Calculated properties

With rev-vdW-DF2, we obtain for Ru(dmpd)2* → Ru(CH₃C(CH)CHC(CH₂)CH₃)(dmpd)* + H* on Ru(101̄5) at 5.9 NH per nm² precoverage (1.69 nm² cell, dmpd: 2,4-dimethylpentadienyl) (remark: this method missed its lab check on clean surfaces' barriers; the layer rearranges into a higher form than its reference, and a lower one may exist; the search may have missed a lower arrangement of the layer; it binds differently on the clean surface) an energy of the transition state less that on the clean surface, both relative to the gas of 3.19 eV.